1. MgTe (magnesium telluride) (R-3m), temperature: 900, bands: hse06, carriers: electrons, doping: 19: phonons at Γ and the response to a field (r2SCAN+rVV10) static dielectric constant ε_s (AMSET input) 18.4, effective polar-optical-phonon (POP) energy 32 meV